First-principles data

## ThAu2Si2(100) slab in I4/mmm, No. 139, film 6.5 angstroms in thickness
GGA-PBEsol results
N(E) within ~0.2 eV of EF: 0.544 states/eV per atom

## β-MoNi4(101) slab, film 11.9 angstroms in thickness
AM05 results
N(E) within ~0.2 eV of EF: 1.028 states/eV per atom

## PtB in P-3m1, (10-10) surface, 15.9 Å film
HSE results
N(E) within ~0.2 eV of EF: 0.133 states/eV per atom

## Pd2Cu2InSn in I4mm, No. 107
GGA-PBEsol results
N(E) within ~0.2 eV of EF: 0.445 states/eV per atom

## Mg3Zr2(10-11) slab in R-3m, No. 166, film 11.0 angstroms in thickness
r²SCAN+SOC results
N(E) within ~0.2 eV of EF: 0.802 states/eV per atom

## Fe7Pt6(10-11) slab in R-3m, No. 166, film 8.1 angstroms in thickness
GGA-PBEsol results
N(E) within ~0.2 eV of EF: 0.838 states/eV per atom
spin polarization near the Fermi level: -49.17 %
maximum spin magnetic moment on a single atom: 3.122 Bohr magnetons

## Au8Sb, (110) surface slab, ~13 Å thick, outermost Au replaced by Cu
GGA-PBEsol results
N(E) within ~0.2 eV of EF: 0.360 states/eV per atom

## ZrTi2Te6 in P-31m, No. 162, isolated sheet, 2L
LDA results
N(E) within ~0.2 eV of EF: 0.477 states/eV per atom

## In2PSb(010) slab in P21/m, No. 11, film 11.0 angstroms in thickness
MS0 results
N(E) within ~0.2 eV of EF: 0.388 states/eV per atom

## ScRu4Sn3(100) slab in I4/mmm, No. 139, film 4.5 angstroms in thickness
r²SCAN results
N(E) within ~0.2 eV of EF: 1.443 states/eV per atom

## Zr in Fm-3m, (110) surface, 7.9 Å film
HISS results
N(E) within ~0.2 eV of EF: 0.887 states/eV per atom

## TaSi2C3(110) slab in Cmc21, No. 36, film 9.8 angstroms in thickness
HSE results
N(E) within ~0.2 eV of EF: 0.283 states/eV per atom

## Pt4Cu5Al in P-1, No. 2
GGA-PBEsol results
N(E) within ~0.2 eV of EF: 0.345 states/eV per atom
shear modulus (VRH average): 66.74 GPa
polycrystalline Young's modulus (Hill): 181.1 GPa
VRH Poisson's ratio: 0.357
longitudinal wave velocity of the polycrystalline aggregate: 4.583 km/s
shear sound speed (polycrystalline): 2.160 km/s

## ScZrP2 in R-3m
r²SCAN results
N(E) within ~0.2 eV of EF: 0.374 states/eV per atom
Fermi-surface average of vF: 6.442 10⁵ m/s

## HfZrSbAs(11-20) slab in P-3m1, No. 164, film 9.7 angstroms in thickness
HSE results
N(E) within ~0.2 eV of EF: 0.323 states/eV per atom

## Sc2Mn2Ga2C in C2/m, (100) surface, 8.7 Å film
GGA-PBEsol results
remark: doubtful
N(E) within ~0.2 eV of EF: 0.723 states/eV per atom
spin polarization near the Fermi level: 4.13 %
maximum spin magnetic moment on a single atom: 2.669 Bohr magnetons